First-principles data

Compound; Space group; Case; Method; Remark; Result
amorphous In-Ga-Zn oxide (In:Ga:Zn = 2:1:3); -; "H atom (neighbours Zn at 1.69 Å (which has 4 O), Zn at 1.70 Å (3 O); nearest O at 2.51 and 2.64 Å) at interstitial H (charge 0; as H on metal; nearest metals Zn at 1.7 Å, Zn at 1.7 Å, Zn at 2.6 Å, Zn at 2.8 Å and Zn at 3.1 Å)"; HSE06 on r2SCAN geometries; "a learned potential made the glass; this form is never the stable one in HSE06"; spin-up minus spin-down s-electron count in the atomic PAW sphere 0.142 electrons
non-crystalline Ga-Zn oxide of metal composition Ga:Zn = 1:2; -; "O atom (bonded to 1 Ga and 2 Zn; 2.72 Å from the defect) at an O vacancy holding one H (charge +1; as H on metal; the missing O was bonded to 2 Ga and 2 Zn; nearest metals Ga at 1.7 Å, Zn at 2.5 Å, Zn at 2.7 Å, Zn at 3.4 Å and Ga at 3.6 Å)"; r²SCAN; "such values missed their lab check; a learned potential made the glass; includes a lasting rearrangement of the glass"; "¹⁷O quadrupolar coupling constant C_Q 5.10 MHz; electric field gradient asymmetry parameter 0.64"
Si; -; Te_Si, net charge +2 per defect, number density 1 x 10^20/cm^3, scattering by free charge carriers excluded; HSE06 (partly with r2SCAN force constants) + T-matrix and Boltzmann transport; the same calculation in r2SCAN missed its lab check on dopants that give free carriers; "lattice thermal conductivity at 300 K with a boundary scattering length of 20 nm 13.6 W/(m·K); lattice thermal conductivity at 300 K with a boundary scattering length of 100 nm 25.4 W/(m·K); lattice thermal conductivity at 300 K with a boundary scattering length of 1000 nm 37.7 W/(m·K)"
gaseous GaBr3(SMe2); -; name: tribromo(dimethyl sulfide)gallium; binary-encounter-Bethe (BEB) theory on Hartree-Fock orbitals with an ωB97M-V threshold; not checked against measurements; "σ_ion (total, electron impact, 100 eV) 21.8 Å²; σ_ion (total, electron impact, 200 eV) 16.8 Å²; σ_ion (total, electron impact, 500 eV) 9.75 Å²; σ_ion (total, electron impact, 1000 eV) 5.92 Å²"
reaction Ru(acac)2(CO)* → Ru(acac)2* + CO* on Ru(10-15); -; acac: acetylacetonate; harmonic transition-state theory on optB88-vdW//rev-vdW-DF2; the same calculation in rev-vdW-DF2 missed its lab check on barriers; "lg(k_fwd/s⁻¹) at 200 °C 12.6; lg(k_fwd/s⁻¹) at 300 °C 12.6; lg(k_fwd/s⁻¹) at 400 °C 12.6; 300 °C reverse rate constant per site at unit coverages, log10(k/s⁻¹) 11.3"
the Σ9 (552)/(-1-12)[1-10] asymmetric tilt grain boundary in bcc Nb; -; -; r²SCAN; not checked against measurements; work of separation into two free surfaces 3.87 J/m2
an extra Co atom in amorphous TiO2; -; charge +3, Fermi level at mid-gap, mean over cells' lowest sites; r2SCAN+rVV10 on r2SCAN geometries; "not checked against measurements; a learned potential made the glass"; "formation energy with μ_Co = E(bulk Co) -1.59 eV; E_sol (ref. free Co atom) -6.48 eV"
an isolated pair of neutral Pd and I atoms; -; lowest electronic state found, relative to the separate atoms; scalar-relativistic LDA; not checked against measurements; "interatomic potential at 1.4 Å 42.44 eV; interatomic potential at 1.5 Å 25.89 eV; interatomic potential at 1.6 Å 15.19 eV; interatomic potential at 1.8 Å 3.739 eV; interatomic potential at 2 Å -0.950 eV; interatomic potential at 2.2 Å -2.646 eV"
gas-phase reaction RhI3 + NH3 → RhI2(NH2) + HI; -; -; r2SCAN-D4//PBE0-D3(BJ); "not checked against measurements; a ground state's spin is unsure"; reaction enthalpy change, ΔH_rxn (298 K) 74.8 kJ mol⁻¹
coherent rutile TiO2/GeO2 multilayer with periodic (001) stacking; -; alternating 7 and 1 cation layers, zero stress, space group C2/m, ideal rutile axes with a ≤ b; LDA; not checked against measurements; "cell length a 4.532 angstrom; unit-cell dimension b 4.532 angstrom; length of lattice vector c 2.915 angstrom; V/f.u. 29.94 Å3; largest deviation of α, β or γ from 90° 0.1 °"
amorphous SiO2 with 4.1 OH/nm²; -; "reaction C3H9Si* + H2 → C3H10Si + H* at a full inhibitor layer of (diethylamino)trimethylsilane (bound by SiMe3(NEt2) + H* → SiC3H9* + C4H11N; 2.8 per nm²), in-plane cell area 1.45 nm²"; r2SCAN+rVV10; "one patch of a glass that a learned potential made; the slab has a lower form"; "Bader partial charge on the reacting O atom in the transition-state structure -1.55 e; Bader partial charge on the reacting Si atom in the transition-state structure 2.95 e"
AlH2(CH3) adsorbate on Al3Ta(110), Al-terminated; -; -; rev-vdW-DF2; this method missed its lab check on binding energies; "free energy of adsorption with harmonic vibrational contributions at 200 °C and 10 Pa -0.82 eV; free energy of adsorption with harmonic vibrational contributions at 300 °C and 10 Pa -0.55 eV; free energy of adsorption with harmonic vibrational contributions at 400 °C and 10 Pa -0.28 eV"
B2 AlRu; Pm-3m, #221; Sn_Ru; PBEsol; not checked against measurements; "change in defect formation energy at -1.5% volumetric strain under hydrostatic deformation 174 meV; change in defect formation energy at +1.5% volumetric strain under hydrostatic deformation -172 meV; E_f(ε) − E_f(0) for biaxial strain ε = -2% in the (001) plane 243 meV; E_f(ε) − E_f(0) for biaxial strain ε = +2% in the (001) plane -235 meV; formation energy relative to the unstrained crystal at -1% strain under [100] uniaxial stress 41 meV; formation energy relative to the unstrained crystal at +1% strain under [100] uniaxial stress -41 meV"
first intermediate in the aqueous cleavage of the Si-Si bond of SiH3-SiH3 (a cluster model of silicon) by water (helped by ethylenediamine); -; "3 further explicit waters, etchant at 1 mol/L, associative path; at this point: adduct"; B3LYP-D4/C-PCM; -; "Si-Si bond distance (bond to the leaving group) 2.355 angstrom; new Si–O bond length 1.904 angstrom; new bond–leaving group bond angle 95 °"
a free-standing (110) film of 2 cation layers cut from non-polar orthorhombic (Pbcn) Hf0.5Zr0.5O2; -; indexed on a 5.0 × 5.7 × 5.2 Å cell, Hf and Zr in alternate planes, bare; r2SCAN+rVV10; "not checked against measurements; the film left that phase as it relaxed, and what it became depends on the search"; "surface excess stress per side of the slab, parallel to the 5.21 Å cell axis (negative if compressive) -1.06 N/m; excess in-plane normal force per unit width per face perpendicular to the 5.21 Å cell edge (positive in tension) 1.64 N/m; unsigned excess shear stress τ per film face along the cell's 5.21 Å side 2.69 N/m"
chlorinated α-Al2O3(0001), with 5.1 terminal Cl and 5.1 bridging OH per nm²; -; etch step *AlCl + *OH + HCl(g) → *AlCl-Cl + H2O(g) (HCl turning OH into H2O), 1.37 nm² slab cell; transition-state theory on r2SCAN+rVV10; not checked against measurements; "log10 of the rate per empty site in s⁻¹ for gas-phase reactant at 1 Torr crossing the barrier at 25 °C -18.0; log10 of the rate per empty site in s⁻¹ for gas-phase reactant at 1 Torr crossing the barrier at 250 °C -9.4; log10 of the rate per empty site in s⁻¹ for gas-phase reactant at 1 Torr crossing the barrier at 600 °C -4.8; log10 of the rate coefficient in s⁻¹ for crossing the activation barrier from the adsorbed state, 25 °C -10.9; log10 of the rate coefficient in s⁻¹ for crossing the activation barrier from the adsorbed state, 250 °C -1.1"
the second transition state in the aqueous cleavage of the Si-N bond of SiF3-NHSiH3 (a cluster model of silicon nitride) by HF with HCl; -; "3 further explicit waters, etchant at 1 mol/L, its parts already together, associative path; at this point: H transfer"; ωB97M-V/SMD//B3LYP-D4; -; "Wiberg bond index of the Si–N bond to the leaving group 0.64; IAO atomic charge at the Si centre 2.03 e; partial charge on the leaving nitrogen from intrinsic atomic orbital analysis -1.09 e"
free-standing fluorite (Fm-3m) CeO2(100) slab with 8 cation layers; -; clean surface; HSE06 on r2SCAN+rVV10 geometries; "not checked against measurements; the k-mesh can miss a band edge"; χ (bulk CBM, two-surface average) 4.79 eV
gas-phase dissociative electron attachment e⁻ + SiF3(acac) → SiF2(acac)⁻ + F; -; acac: acetylacetonato; B2GP-PLYP-D3(BJ)//ωB97X-D3(BJ); not checked against measurements; thermodynamic threshold energy at 0 K 4.61 eV
zinc-blende SiGe; -; B_Si-Va_Si complex, an ordered alloy, charge 0, spin 1/2, about Cs symmetry, nucleus: Si with 4 Ge at 2.40 to 2.41 Å, 6.11 Å from the atom with the most spin, mean of 2 alike; HSE06; -; "net spin within the atom's Voronoi cell 0.018 electrons; site-projected net spin of s character (PAW sphere) 0.001 electrons; l = 1 component of the spin population in the atom's PAW sphere 0.007 electrons"
Ga2O3 in the amorphous state; -; "Ga atom (bonded to 4 O and 1 H; to 5 O without the defect; 1.86 Å from the defect) at an O vacancy holding one H (charge -1; as H on metal; the missing O was bonded to 4 Ga; nearest metals Ga at 1.9 Å, Ga at 2.1 Å, Ga at 2.2 Å, Ga at 2.3 Å and Ga at 3.2 Å)"; LAK on r2SCAN geometries; "such values missed their lab check; a learned potential made the glass; metals trap two of the electrons, and in HSE06 such forms are almost never as stable as charge +1; the sign means little, as η is near 1"; ⁷¹Ga quadrupolar coupling constant C_Q 7.8 MHz
one Mg atom on a free-standing pristine PtSe2 monolayer with the octahedral 1T structure; -; landing site, 48 atoms in the sheet supercell; HSE06+rVV10 on r2SCAN+rVV10 geometries; -; "highest occupied molecular orbital (HOMO) energy with respect to the vacuum on the atom's side of the sheet -4.83 eV; LUMO level, with the atom-side vacuum level as zero -3.75 eV"
SiC (polytype 3C, space group F-43m, dopant Al, C-site dopant occupancy 3.12%, concentration 1.5×10²¹ cm⁻³); -; without spin-orbit coupling, periodic arrangement of neutral dopant atoms, undoped bulk r2SCAN cell dimensions; LAK on r2SCAN geometries; "not checked against measurements; the valence band edge is ill-defined"; "calculated mean energy of the lowest majority-spin impurity band in the gap (above the valence band edge) 0.76 eV; calculated bottom of the lowest majority-spin impurity band in the gap (above the valence band edge) 0.60 eV; calculated top of the lowest majority-spin impurity band in the gap (above the valence band edge) 1.23 eV; occupation of the lowest in-gap majority-spin impurity band 100 %; share on Al of the lowest majority-spin impurity band in the gap 21 %; share on Al's neighbors of the lowest majority-spin impurity band in the gap 32 %"
Na2Si2O5 in the amorphous state; -; reaction Si-O + H2O → Si-OH + H-O of one molecule with one Si-O bond, at one 1.67 Å bond picked for a low product, with the attacked Si bonded to 4 O, and the leaving O to 2 Si and 1 Na at angles of 92° and 150° to the bond, at the transition state; r2SCAN+rVV10; "a learned potential made the glass; other bonds change too"; "interatomic distance from the attacked Si center to the leaving-group O 2.23 angstrom; Si···O separation of the attacked centre and the guest molecule's O 1.71 angstrom; distance between the O of the molecule and the transferred H 0.99 angstrom; distance between the leaving-group oxygen and the transferring hydrogen 1.72 angstrom"
polar orthorhombic (Pca21) HfO2 with Ti on 6.25% of the cation sites; -; stress-free, one quasi-random Hf30Ti2O64 cell, single domain, axis 1 the long one and 3 along the polarization as counted from fluorite; HSE06; not checked against measurements; "33 component of the piezoelectric strain tensor d -2.3 pm/V; 31 component of the piezoelectric strain tensor d -9.0 pm/V; 32 component of the piezoelectric strain tensor d -1.9 pm/V; 15 component of the piezoelectric strain tensor d -7.6 pm/V; 24 component of the piezoelectric strain tensor d 4.5 pm/V; effective piezoelectric coefficient d33,f of a clamped film along c -4.42 pm/V"
the gas-phase reaction Al(CH3CH(CH3)O)(CH3)2 + HOSiH2OSiH2OH → Al(OSiH2OSiH2OH)(CH3CH(CH3)O)(CH3) + CH4; -; "second reactant: a molecular model of a pair of neighbouring silanols; surface modeled: silica"; ωB97X-D3(BJ); -; "distance between the Al and C atoms of the reacting bond in the first reactant 1.95 angstrom; Al-C Mayer BO (reacting bond, reactant 1) 1.08; Hirshfeld charge q_Al in reactant 1 0.61 e; r(H-O) for the reacting bond of reactant 2 0.97 angstrom; Mayer bond index for the H-O bond that reacts in the second reactant 0.93"
SiHCl3 adsorbed on hydroxylated bixbyite Y2O3(111), with 3.1 bridging OH per nm²; -; coverage 0.52 per nm², intact; ωB97M-V//r2SCAN+rVV10; "not checked against measurements; at best metastable, as a reacted form is lower in r2SCAN+rVV10"; adsorption energy (negative if bound) -2.26 eV
alpha-TeO2; P41212; Nb on Te's site; r²SCAN; -; "niobium Bader net charge at a total defect charge of +1 2.79 e; niobium Bader net charge at a total defect charge of -1 2.81 e"
amorphous In-Zn oxide (In:Zn = 1:3); -; "O atom (neighbours Zn at 1.94 Å (which has 4 O), Zn at 1.97 Å (4 O), In at 2.29 Å (5 O), In at 2.47 Å (6 O); 1.57 Å from the defect) at an O vacancy holding one H (charge -1; as H on metal; the missing O was bonded to 2 In and 2 Zn; nearest metals Zn at 1.8 Å, In at 2.0 Å, In at 2.3 Å, Zn at 2.4 Å and Zn at 3.3 Å)"; LAK ΔSCF on r2SCAN geometries; "not checked against measurements; a learned potential made the glass; it may ionize in a larger cell; metals trap two of the electrons, and in HSE06 such forms are almost never as stable as charge +1; without the cell's charged background, about 0.2 eV higher per unit of positive charge"; O 1s core-level binding energy shift relative to the O average in the defect-free film -0.73 eV
bare (001) surface of monoclinic HfO2; -; "surface Hf atom (bonded to 4 O, and to Cl of the adsorbate; 0.8 Å below the adsorbate-free surface's top heavy atom) beside reacted HCl (split into Cl (on Hf) and H (on O)), at a coverage of 0.95/nm²"; HSE06 ΔSCF on r2SCAN+rVV10 geometries; "its lab check passed, but had no case like this; the surface is metastable, as it has a lower form; its calibration, in a metal, may not carry over; other products may be lower; less sure for a transition metal in a compound"; Hf 4f7/2 binding energy (referenced to the vacuum level of the adsorbate-free surface, calibrated to one measured line) 22.06 eV
bond-breaking step CO2* → CO* + O* on oxygen-precovered iridium (111), 5.8 O nm⁻²; -; slab cell with a surface area of 1.03 nm²; optB88-vdW//rev-vdW-DF2; "the same calculation in rev-vdW-DF2 missed its lab check on clean surfaces' barriers; the barrier may be too high, as the path starts above the reactants' lowest state"; "transition-state energy relative to the adsorbed reactant 0.98 eV; activation energy of the reverse reaction from the separately adsorbed products 1.17 eV; energy of the activated complex relative to the reactant in the gas phase 0.67 eV; ΔΔE_TS (covered − clean, each vs. gas phase) 0.35 eV"
interstitial metal atom, Sb, in organosilicate low-k dielectric (SiCOH) with [CH3]/[Si] = 2/3; -; q = +1, EF = Eg/2 above the VBM, average of the lowest-energy sites of all cells; DD-PBE0 on r2SCAN geometries; "not checked against measurements; the glass is a bond-switching model"; E_sol (ref. free Sb atom) 0.00 eV